crystal	symmetry	case	method	remark	density of states within about 0.4 eV of the Fermi energy [states/eV per atom]
MoVS3Se	Pmm2, #25	S_Se⁰ defect, 24-atom supercell	r2SCAN+D3(BJ)	-	0.491
Ti5Pt3	P6_3/mcm, #193	V_Ti⁰ defect (15-fold site), 32-atom supercell	r2SCAN+SOC	-	0.997
VW3Se8	Pmm2, #25	Vac_W⁰ defect (site 3 of 3), 24-atom supercell	SCAN+rVV10	doubtful: the cells may be in different spin or electronic states, so their differences needn't come from the stated change	0.496
ScRhCuAl	F-43m, #216	Pd_Rh defect, sublattice concentration 1/8	DFT-PBEsol	-	0.534